Simulation summary

compound  space group  theory  result
Np2Cl8F  P-1  r2SCAN+rVV10  average atomic basin volume of neptunium from Bader analysis 17.2 Å^3; average atomic basin volume of chlorine from Bader analysis 31.4 Å^3; average atomic basin volume of fluorine from Bader analysis 14.5 Å^3
tetragonal V$_2$WAl  P4/mmm  DFT-r2SCAN  average atomic basin volume of vanadium from Bader analysis 11.7 Å^3; average atomic basin volume of tungsten from Bader analysis 21.7 Å^3; average atomic basin volume of aluminum from Bader analysis 12.4 Å^3